Computed values

* TaH3(cyclo[CCHCHCHCH])Cp adsorbed on N-terminated ε-TaN(10-11): rev-vdW-DF2 (remark: an adsorbate's ring lies on the surface, and has nearly left its metal) shortest Ta–N bond length between adsorbate and surface 2.16 Å, minimum Ta(ads)-Ta(surf) bond distance 2.97 Å, shortest C–Ta bond length between adsorbate and surface 2.29 Å, shortest H–Ta bond length between adsorbate and surface 1.92 Å, maximum Ta-C bond length within the adsorbate 2.46 Å, d$_{max}$(C-C) within the adsorbate 1.53 Å